DFT results

Within DFT (PBE), CoCu [P-6m2] is found to have a net magnetic moment μ of 0.82 μ_B/atom.

Within r2SCAN meta-GGA, AuLiSn2 [P-3m1, No. 164] is found to have a lattice parameter a of 4.365 Å and a c-axis lattice parameter of 5.528 Å.

LiO6SbTi2 [R3, No. 146] was studied in DFT (PBE), where its static relative permittivity equals 88.0.

Within DFT (PBEsol), AgLi2P(0001) [P63/mmc, No. 194] (7.6 Å film) is found to have an average nearest-neighbor distance ⟨d_NN⟩ of 2.497 Å, a film thickness (nucleus to nucleus) of 6.116 Å and a separation of the closest pair of atoms of 2.480 Å.

alpha-cristobalite GeO2(001) (14.4 Å film) was studied in r2SCAN meta-GGA, where its electron affinity (EA) equals 5.54 eV.

Within DFT (PBE), GeCSi6 [R3] is found to have a mean density of states in a window of roughly ±0.4 eV centred on E_F of 0.151 states/eV per atom and a ΔE_mix vs. R-3 GeSi3 and R-3 CSi3 of 92.80 meV atom⁻¹.

Within DFT-LDA, MoO6W [P21/m, No. 11] is found to have a calculated largest energy gap near the Fermi level of 1.005 eV and a calculated E_LUMO − E_HOMO of 1.005 eV.

Ge3N6P2Sn3 [P-6, No. 174] was studied in DFT (PBE), where its ρ equals 4.736 g/cm³, its average nearest-neighbor distance ⟨d_NN⟩ equals 1.992 Å, its lattice parameter a equals 9.396 Å, its c-axis lattice parameter equals 3.302 Å, its mean nearest-neighbour (NN) distance of nitrogen for a coordination number of 3 equals 1.976 Å and its mean nearest-neighbour (NN) distance of phosphorus for a coordination number of 3 equals 2.426 Å.